Na2CoAlO4 (C2/m, No. 12) by PET-MAD-S 1.6 (machine-learned potential) => atomic volume 9.3 Å³/atom
YSc4InN6 (C2/m, No. 12), +2.4% biaxial strain in the (001) plane by PBEsol => atomic volume 12.4 Å³/atom